| formula | case | method | shortest Ag-Mo distance [Å] | Bader charge of the Ag solute [e] | expansion normal to the boundary, relative to the clean one [Å] |
|---|---|---|---|---|---|
| Ag-decorated Σ9 (114)[11̄0] symmetric tilt grain boundary in bcc Mo | substitutional solute on the Mo site, 2.37 atoms nm⁻² | r²SCAN | 2.79 | -0.32 | 0.07 |